Calculated properties

rev-vdW-DF2 predicts that SiH$_3$SiH$_2$/Si-terminated CoSi$_2$(111) with an Cl precoverage of 9.0 nm⁻² (supercell area of 1.12 nm²) (remark: this method missed its lab check on clean surfaces; the layer rearranges into a higher form than its reference, and a lower one may exist; an adsorbed state may be short-lived; may include a further rebuilding of the surface) has a formation energy (against SiH4(g) and H2(g)) of 0.64 eV.

RPBE//rev-vdW-DF2 gives CHOH(ads) on Ir(211) at a preadsorbed hfac coverage of 1.6 nm⁻² (1.82 nm² cell, hfac: hexafluoroacetylacetonate) (remark: the same calculation in rev-vdW-DF2 missed its lab check on clean surfaces) a formation energy (against CH4(g), H2O(g) and H2(g)) of 1.07 eV.

rev-vdW-DF2 predicts that the band of the rock of CH3 bonded to N (the 2nd highest in wavenumber of 3 such; one mode per cell) at the reacting site before the step NMe2* → MeN=CH2* + H* (earlier: NMe2 is adsorbed alone) on clean Ru(0001) (1.0 nm² surface cell) (remark: not checked against measurements) has an infrared intensity (per cell, field normal to the surface) of 0.0 km/mol.

harmonic transition-state theory on RPBE//rev-vdW-DF2 predicts that HCOOH(ads) → COOH(ads) + H(ads) on Me-amd-precovered (2.5 nm⁻²) Rh(111) (1.57 nm² cell, Me-amd: N,N'-dimethylacetamidinate) (remark: the barrier may be too high, as the path starts above the reactants' lowest state) has a log10 of the forward rate constant in s⁻¹ (200 °C) of 2.2, a log10 of the forward rate constant in s⁻¹ (300 °C) of 3.8, a log10 of the forward rate constant in s⁻¹ (400 °C) of 4.9 and a log10 of the backward rate constant in s⁻¹ (300 °C, per site at unit coverages) of 3.4.

r2SCAN+rVV10 gives SiF4 adsorbed on hydroxylated monoclinic HfO2(001), with 7.6 bridging OH per nm² (coverage 0.95 per nm², intact) a deformation energy of the surface of 0.81 eV, a deformation energy of the adsorbate of 3.23 eV, an interaction energy of the deformed adsorbate and surface of -5.57 eV, a nonlocal dispersion term of the adsorption energy of -0.33 eV, a zero-point energy change on adsorption of 0.03 eV and a highest harmonic wavenumber of the adsorbate of 948 cm-1.

LAK on r2SCAN geometries predicts that cubic BN (F-43m) with Ge on 3.12% of the B sites (2.7×10²¹ cm⁻³) (periodic array of neutral dopants, at the undoped r2SCAN lattice, no spin-orbit coupling) (remark: not checked against measurements) has a number of free electrons per dopant of 1.

HISS gives the $\mathrm{H_{i}}$–$\mathrm{O_{i}}$ complex in 4H-SiC (spin state with total moment 1 μB for defect charge 0 and 0 μB for defect charge -1, metastable form of the defect at charge -1) (remark: one charge is never the lowest (negative U); such values missed their lab check) a relaxation energy (charge 0, from the geometry of charge -1) of 0.77 eV, a Huang Rhys factor (charge 0, from the geometry of charge -1) of 20, an effective phonon energy (charge 0, along the 0/-1 configuration coordinate) of 35 meV, a relaxation energy (charge -1, from the geometry of charge 0) of 0.54 eV, a Huang Rhys factor (charge -1, from the geometry of charge 0) of 11 and an effective phonon energy (charge -1, along the 0/-1 configuration coordinate) of 43 meV.

r²SCAN predicts that an O vacancy with added H and Cl near the interface of SiO2 on Si(001) (model 2) (0.8 Å into the Si from interface 1) (remark: one site in one model; not checked against measurements) has a binding energy (positive if bound) relative to a free H atom and a free Cl atom (charge 0 before and after) of 4.86 eV, a binding energy (positive if bound) relative to a free H atom and a free Cl atom (Fermi level at the VBM of Si) of 4.86 eV, a binding energy (positive if bound) relative to a free H atom and a free Cl atom (Fermi level at mid-gap of Si) of 4.86 eV and a binding energy (positive if bound) relative to a free H atom and a free Cl atom (Fermi level at the CBM of Si) of 4.86 eV.

HSE06 ΔSCF on r2SCAN geometries gives the $\mathrm{Hf_{Al}}$–$\mathrm{Y_{Al}}$ complex in sapphire (Al$_2$O$_3$) (charge -1, atom: Hf with 6 O at 1.96 to 2.29 Å, part of the defect) (remark: such values missed their lab check, which had only other elements; the frozen core may make Hf's shifts 10 to 20% too large) a core-level Hf 4f binding-energy shift (relative to Hf on Al's site at charge +1) of -3.32 eV.

PBEsol (partly with r2SCAN force constants) + T-matrix and Boltzmann transport gives a $\mathrm{Re_{Ga}}$ center in gallium nitride (GaN) (RTA at 300 K, q = +2, S = 2/2, n$_{def}$ = 1×10²⁰ cm⁻³, without phonon–carrier scattering) (remark: the same calculation in r2SCAN missed its lab check on dopants that give free carriers; the defect's scattering is probably a little low; leaves out scattering by the defect's spin or reorientation; from a small supercell, whose images affect the defect strongly) a phonon frequency (below which 50% of the heat is carried) of 1.7 THz and a phonon mean free path (below which 50% of the heat is carried) of 840 nm.

r2SCAN+rVV10 predicts that W(110) with 7.1 F atoms per nm² coadsorbed with a pre-existing (2×1) half monolayer of O in three-fold hollow sites (1.13 nm² supercell) (remark: a rebuilt layer, which a real surface needn't reach) has a mean Bader charge before the modification (surface W bonded to 2 F of the added atoms) of 0.38 e, a mean Bader charge after the modification (surface W bonded to 2 F of the added atoms) of 0.88 e, a mean length of the intact back bonds to O, W before the modification (surface W bonded to 2 F of the added atoms) of 2.627 Å and a mean length of the intact back bonds to O, W after the modification (surface W bonded to 2 F of the added atoms) of 2.661 Å.

r²SCAN gives Mn on Ge's site at the 30° Shockley partial in Ge in Fd-3m (Burgers vector 1/6⟨112⟩, line along ⟨110⟩, glide plane (111), core structure: glide set, with its core atoms paired along the line, one defect per 16.1 Å of line) (remark: this method missed its lab check in Si) a binding energy to the dislocation (positive if they attract, Fermi level at mid-gap, charge -1 at the core and -2 in the bulk) of 1.03 eV and a binding energy to the dislocation (positive if they attract, charge -1) of 0.91 eV.

HISS predicts that interstitial O near the interface of Al2SiO5 on GaN(0001) (0.0 Å into the amorphous Al2SiO5 from interface 2, the N face, (000-1), of GaN against Al2SiO5, bonded to 1 Al + 3 Ga at charge +2, bonded to 1 Ga + 2 Si at charge -2) (remark: one site in one model; a metastable level in HSE06; its depth differs with its charge; the same calculation in HSE06 missed its lab check) has a transition level above valence band of GaN (+1/0) of 0.53 eV.

r2SCAN+rVV10 predicts that PH$_3$ on TiN(111) covered by a full layer of F at the positions the next N atoms would take (molecularly adsorbed at 1.08 per nm²) (remark: an idealized termination) has a deformation energy of the surface of 0.00 eV, a deformation energy of the adsorbate of 0.00 eV, an interaction energy of the deformed adsorbate and surface of -0.17 eV, a nonlocal dispersion term of the adsorption energy of -0.13 eV, a zero-point energy change on adsorption of 0.03 eV and a highest harmonic wavenumber of the adsorbate of 2401 cm-1.

r2SCAN-D4/SMD//B3LYP-D4 gives Si-C cleavage by HF(aq) in Si(OH)$_3$-CH$_2$SiH$_3$ (cluster model for SiC or SiCO) (dissociative reaction path, 1 M etchant, 6 added explicit waters) (remark: this method missed its lab check) a Gibbs energy of the reactant complex relative to the separated reactants (25 °C) of 6.8 kJ/mol, a Gibbs energy of the first transition state relative to the separated reactants (H transfer, 25 °C) of 134.6 kJ/mol, a Gibbs energy of the first intermediate relative to the separated reactants (with the bond whole, 25 °C) of 126.8 kJ/mol, a Gibbs energy of the second transition state relative to the separated reactants (Si-C breaks and 2 H transfers, 25 °C) of 137.6 kJ/mol, a Gibbs energy of the second intermediate relative to the separated reactants (with the bond broken and nothing in its place, 25 °C) of 111.7 kJ/mol and a Gibbs energy of the product complex relative to the separated reactants (25 °C) of -86.9 kJ/mol.

PBEsol ΔSCF on r2SCAN+rVV10 geometries predicts that an N atom (bonded to 2 C and Hf) of intact adsorbed Hf(NEt2)4 on bare Mo(110) (coverage 0.65 per nm²) (remark: not checked against measurements; the hole is probably overscreened in this small cell; a charge-transfer final state, so the main line may lie higher) has a core-level N 1s binding-energy shift (relative to N bonded to 2 C and Hf in gaseous Hf(NEt2)4, after adding the adsorbate-free surface's work function) of 0.14 eV.

HSE predicts that N on O's site next to N on O's site in monoclinic ZrO2 in P21/c (in its lowest form at each charge) (remark: not checked against measurements) has a relaxation volume (charge +4, Fermi level at the valence band top) of 9.7 Å³, a relaxation volume (charge +4, Fermi level at the conduction band bottom) of 7.4 Å³, a slope of the formation energy with tensile biaxial strain in the (001) plane (charge +4, Fermi level at the valence band top) of -49 meV/% and a slope of the formation energy with tensile strain under uniaxial stress along [100] (charge +4, Fermi level at the valence band top) of 55 meV/%.

r2SCAN+rVV10 gives I41/amd TiO$_2$ (anatase) as a freestanding (101) slab 6 cation layers thick (2 × 1 lateral supercell, no passivation, Zn_Ti ×1 and V_O ×1 per 39 Å² cell, dopants in the mid-slab layers) (remark: not checked against measurements) a mean change on doping in the bond vectors of cation layer 1 (counted from the surface, mean of both faces) of 0.01 Å, a mean change on doping in the bond vectors of cation layer 2 (counted from the surface, mean of both faces) of 0.05 Å and a mean change on doping in the bond vectors of cation layer 3 (counted from the surface, mean of both faces) of 0.28 Å.

DFT-LDA predicts that polar orthorhombic (Pca21) Hf0.5Zr0.5O2 with Ga on 3.12% of the cation sites and P on 3.12% of the cation sites (stress-free, one quasi-random Hf15Zr15GaPO64 cell) (remark: not checked against measurements) has a calculated band gap (counting any defect levels) of 3.86 eV.

transition-state theory on r2SCAN+rVV10 predicts that the reaction P=O + H2 → P(H)-OH of one molecule with one P=O bond in borophosphosilicate glass with three B and two P to 14 Si (modelled as Si28B6P4O75) (at one 1.46 Å bond picked as typical, with the attacked P bonded to 4 O, and the double bond's O to 1 P) (remark: not checked against measurements; the glass is a bond-switching model; no tunnelling or back reaction) has a log10 of the prefactor in s⁻¹ (including the zero-point term, 900 °C) of 10.6.

rev-vdW-DF2 gives the transition state for diffusion of S into the Si-terminated ZrSi2(021) surface (axes c < a < b, 1.6 S atoms/nm², between its most stable site up to 2.58 Å deep and that 2.58 to 5.16 Å deep) (remark: the saddle leads to a state with a displaced host atom) a height of S above the clean surface's top atoms of -5.57 Å, a distance from S to the nearest Si of 2.18 Å, a distance from S to the nearest Zr of 2.47 Å and a Bader charge of S of -1.50 e.

LAK on r2SCAN geometries predicts that Al:MgZnO$_2$ (Pmc2₁) at [Al] = 6.6×10²⁰ cm⁻³, i.e. 3.12% of the Mg sites (periodically doped ordered alloy, neutral impurities, r2SCAN cell parameters from before doping, excluding SOC) (remark: not checked against measurements) has a Fermi level above the conduction band edge (undoped host with as many electrons in rigid bands) of 0.740 eV and a density of states at the Fermi level (undoped host with as many electrons in rigid bands) of 1.6e+21 per eV per cm³.

r2SCAN+rVV10 gives Ta(110)-supported Re4 cluster (minimum-energy configuration found, non-reacted with the surface) (remark: this method missed its lab check; the program warned about an electronic state) a binding energy per atom against isolated adatoms (positive if bound) of 0.15 eV, an energy to detach one atom as an isolated adatom of 0.43 eV, an energy per atom relative to the bulk metal of 0.81 eV, a binding energy per atom against free atoms (positive if bound) of 7.15 eV and an energy to split into adsorbed clusters of 2 and 2 atoms of 0.89 eV.

r²SCAN predicts that Pd impurity in titanium nitride (Ti$_2$N) in #136 (Δμ$_i$ ≤ 0 and vacancy E$_f$ ≥ 0 as the only bounds on the rich limits, no limits from other compounds) (remark: this method missed its lab check) has an equilibrium activation energy of diffusion by Ti vacancies, from its most stable site (Ti-rich) of 5.62 eV and an equilibrium activation energy of diffusion by Ti vacancies, from its most stable site (N-rich) of 3.41 eV.

HSE predicts that oxygen vacancy near the a-ZrO$_2$/a-Al$_2$O$_3$ interface (site in the amorphous Al$_2$O$_3$ film, 1.9 Å off interface 1, CN = 3 (Al)) (remark: one site in one model; the glass itself may hold the carrier; includes a wider rearrangement of the stack; not converged with the cell's size; a lower structure may be missing; this method missed its lab check) has a transition level above valence band of amorphous ZrO2 (+2/0) of 4.50 eV, a transition level below conduction band of amorphous ZrO2 (+2/0) of 0.57 eV, a transition level above valence band of amorphous Al2O3 (+2/0) of 4.48 eV and a transition level below conduction band of amorphous Al2O3 (+2/0) of 0.96 eV.

LAK on r2SCAN geometries predicts that a Ga atom (bonded to 4 O; 2.82 Å from the defect) at an O vacancy holding one H (charge +1; as H on metal; the missing O was bonded to 1 In and 2 Ga; nearest metals Ga at 1.9 Å, In at 2.3 Å, Ga at 2.8 Å, In at 3.5 Å and In at 3.6 Å) in a-In-Ga-O (cation ratio In:Ga = 1:1) (remark: such values missed their lab check; a learned potential made the glass) has a quadrupole coupling C_Q of ⁷¹Ga of 23.0 MHz.

r2SCAN-D4//ωB97X-D3(BJ) gives the gas-phase dissociative electron attachment e⁻ + SbH2(NHtBu) → SbH2⁻ + NHtBu (remark: not checked against measurements) a thermochemical threshold energy at 0 K of 0.83 eV.

harmonic transition-state theory on RPBE//rev-vdW-DF2 gives the reaction Al(CH3CH(CH2)CH3)(acac)* → Al(CH3CH(CH2)CH3)* + acac* on Al/Ru-terminated RuAl(110) (acac: acetylacetonate) (remark: DFT didn't follow the whole path) a log10 of the forward rate constant in s⁻¹ (200 °C) of 6.3, a log10 of the forward rate constant in s⁻¹ (300 °C) of 7.7, a log10 of the forward rate constant in s⁻¹ (400 °C) of 8.7 and a log10 of the backward rate constant in s⁻¹ (300 °C, per site at unit coverages) of 8.7.

optB86b-vdW on r2SCAN geometries gives Rh impurity in molybdenum carbide (Mo$_2$C) in #60 (Δμ$_i$ ≤ 0 and vacancy E$_f$ ≥ 0 as the only bounds on the rich limits, no limits from other compounds) (remark: the same calculation in r2SCAN missed its lab check) an equilibrium activation energy of diffusion by Mo vacancies, from its most stable site (Mo-rich) of 5.14 eV and an equilibrium activation energy of diffusion by Mo vacancies, from its most stable site (C-rich) of 4.86 eV.

TASK predicts that V_Si near the SiO$_2$/Si$_{0.75}$Ge$_{0.25}$(110) interface (Si$_{0.75}$Ge$_{0.25}$ pseudomorphic to Si) (z = 6.7 Å into Si$_{0.75}$Ge$_{0.25}$, with z = 0 at interface 1, site surrounded by 2 Ge and 2 Si nearest neighbours) (remark: one site in one model; the same calculation in HSE06 missed its lab check) has an effective correlation energy U (charge 0) of 0.90 eV, an effective correlation energy U (charge -1) of 0.37 eV and an effective correlation energy U (charge -2) of 0.47 eV.

r2SCAN ΔSCF on r2SCAN+rVV10 geometries gives an N atom (bonded to 2 C and Hf, and to Pd of the surface; one of 2 alike) of intact adsorbed Hf(NMe2)4 on clean Pd(111) (adsorbed at an areal density of 0.95/nm²) (remark: its lab check passed, but had no case like this) a core-level N 1s binding energy (from the Fermi level, calibrated to one measured line) of 397.73 eV.

r2SCAN+rVV10 predicts that the reaction N2H4(g) → N2H3* + H* (dissociative adsorption; N2H3 goes to the In atom and H to the N atom) at two bonded surface atoms (bare In and bare N) on clean InN (10$\bar{1}$0) (1.61 nm² supercell) has a length of the new N-In bond in the product of 2.15 Å and a length of the new H-N bond in the product of 1.02 Å.